Simulation summary

When thermal ALD of Ir on Ir(211) from Ir(EtCp)(chd), then H2 (doses: 10 Pa for 2 s then 100 Pa for 10 s, with 5 s purges, chd: 1,3-cyclohexadiene) is calculated with a mean-field microkinetic model on RPBE//rev-vdW-DF2 (worse than guessing on published processes) (remark: this model missed its lab check; every site acts as a step edge in the model; the precursor already loosens a ligand as it lands; the model has no sink for the precursor's carbon, so any that stays limits growth; unlimited, CVD-like growth from an endless supply of gas), the net Ir gain per ALD cycle at a substrate temperature of 200 °C is 12 atoms/nm².